Computed values

Dissolved Ca in cubic tantalum metal in Im-3m was studied in RPBE on r2SCAN geometries (remark: the same calculation in r2SCAN missed its lab check on differences between solutes; may not be converged with the cell's size; this route is in doubt), where its equilibrium activation enthalpy of vacancy-assisted diffusion, with its most stable site as the zero of energy equals 2.87 eV.
Within r2SCAN, dissolved Cd in cubic aluminum in Fm-3m (remark: this method missed its lab check on differences between solutes) is found to have an equilibrium activation enthalpy of vacancy-assisted diffusion, with its most stable site as the zero of energy of 1.34 eV.
Within RPBE on r2SCAN geometries, dissolved Al in cubic gold in Fm-3m (remark: the same calculation in r2SCAN missed its lab check on differences between solutes) is found to have an equilibrium activation enthalpy of vacancy-assisted diffusion, with its most stable site as the zero of energy of 0.58 eV.